We ran MACE-MPA-0 (machine-learned potential) on TiNi₆Ge₆ in P6/mmm (remark: without LO-TO splitting) and found that its maximum zone-center phonon frequency (no LO-TO splitting) is 340 cm^-1. When W₂MoVO₈ in Cmmm is calculated with PET-OMat-S (machine-learned potential) (remark: doubtful: it relaxed to a cell whose proportions differ from the given one's by over 8%; without LO-TO splitting), the maximum zone-center phonon frequency (no LO-TO splitting) is 927 cm^-1. When Zr₄FeAg in P4/mcc is calculated with PBEsol (remark: without LO-TO splitting), the maximum zone-center phonon frequency (no LO-TO splitting) is 268 cm^-1. We ran PBEsol on HfIrCuAl in F4̄3m (remark: without LO-TO splitting) and found that its maximum zone-center phonon frequency (no LO-TO splitting) is 261 cm^-1.